DFT results

Q: What does PBEsol ΔSCF on r²SCAN geometries give for a substitutional Au impurity at the Ga site (Au_Ga) in InGaZnO4 [#10] (Ga and Zn ordered in rows, charge 0, atom: O with 2 Zn at 1.91 Å and 1 Ga at 1.92 Å, 2.5 Å from the defect) (remark: such values missed their lab check)?
A: The core-level O 1s binding-energy shift (relative to the same site in the perfect crystal) is -0.84 eV and the core-level O 1s binding-energy shift (relative to the mean over O's sites in the perfect crystal) is -0.74 eV.